| compound | system | functional | remark | electron-impact TICS at 15 eV [Å²] | electron-impact TICS at 20 eV [Å²] | electron-impact TICS at 30 eV [Å²] | electron-impact TICS at 50 eV [Å²] | electron-impact TICS at 70 eV [Å²] | electron-impact TICS at 100 eV [Å²] |
|---|---|---|---|---|---|---|---|---|---|
| gaseous SnF3Br | name: bromotrifluorotin | binary-encounter-Bethe (BEB) theory on G0W0 levels//ωB97X-D3(BJ) | not checked against measurements | 0.518 | 2.48 | 5.71 | 8.72 | 9.70 | 9.85 |
| gaseous PdF4 | name: palladium tetrafluoride | binary-encounter-Bethe (BEB) theory on G0W0 levels//ωB97X-D3(BJ) | not checked against measurements | 0.0895 | 1.48 | 4.40 | 7.51 | 8.83 | 9.48 |
| gaseous Ga(CF3)3 | name: tris(trifluoromethyl)gallium | binary-encounter-Bethe (BEB) theory on G0W0 levels//ωB97X-D3(BJ) | not checked against measurements | 0.292 | 2.05 | 7.12 | 13.2 | 15.9 | 17.3 |